DFT results

Q: What does HSEsol give for In3AlGa2P3Sb3 in #159 (remark: doubtful: it includes the strain energy of another functional's geometry)?
A: The energy relative to the P31m ordering with 67% unlike pairs is -0.440 meV per atom.